Computed values

An inhibitor layer of isopropanol (bound by iPrOH → C3H7O* + ½ H2) on clean copper (111) surface (A = 1.48 nm² per cell) was studied in optB88-vdW//r2SCAN+rVV10 (remark: r2SCAN+rVV10 missed its lab check on layers' densities and losses), where its number of molecules per unit area at saturation (until sites run out or further molecules gain over 0.5 eV less than the first) equals 4.0 molecules per nm². An inhibitor layer of pyridine (bound by pyridine → pyridine*) on non-crystalline RuO2 skin on Ru(0001) carrying 3.8 OH groups per nm² (native oxide of ruthenium, modelled) (A = 1.57 nm² per cell) was studied in RPBE//r2SCAN+rVV10 (remark: r2SCAN+rVV10 missed its lab check on layers' densities and losses; its electronic state is in doubt; one more molecule would fit; one patch of a glass that a learned potential made), where its number of molecules per unit area at saturation (until sites run out or further molecules gain over 0.5 eV less than the first) equals 1.3 molecules per nm².